Calculated properties

r²SCAN predicts that a-Zr0.63B0.2Ti0.17 (remark: a learned potential made the glass; the density missed its lab check) has a mean coordination by solid-angle shells of 11.810 and a mean bond length by solid-angle shells of 2.966 Å.